First-principles data

Calculations on tetragonal Co$_{2}$Rh$_{4}$Be$_{3}$Al$_{2}$ [I4/mmm] (temperature: 1600) with PET-OMat, by classical dynamics yield a mean CLTE, 300 K to 1600 K (MD, universal potential) of 13.1 ppm/K.
Calculations on V3BC2 [C2] (temperature: 1600) with PET-MAD, by classical dynamics yield a mean CLTE, 300 K to 1600 K (MD, universal potential) of 8.2 ppm/K.